Simulation summary

Calculations on CHCCHC(ads) → 2 CHC(ads) on Ru(10-15) with rev-vdW-DF2 yield a d(C–C) at the saddle point for the bond being cleaved of 1.78 angstrom, a TS imaginary mode frequency with a frozen slab (absolute value) of 499 cm^-1, a Bader charge on the adsorbate in the transition state (net) of -1.32 e and a zero-point energy contribution to the forward activation barrier of -0.13 eV.

With rev-vdW-DF2, we obtain for the reaction CHCHCH* → C2H2* + CH* on Mo(110) a d(C–C) at the saddle point for the bond being cleaved of 1.84 angstrom, a TS imaginary mode frequency with a frozen slab (absolute value) of 352 cm^-1, a Bader charge on the adsorbate in the transition state (net) of -1.72 e and a zero-point energy contribution to the forward activation barrier of -0.02 eV.